DFT results

Crystal & Symmetry & Theory & Calculated least direct gap [eV] & Calculated band gap with spin-orbit coupling [eV] & Calculated least direct gap with spin-orbit coupling [eV] \\
\hline
BaCuSb & P-6m2 & HSE06 & 1.23 & 0.15 & 1.12 \\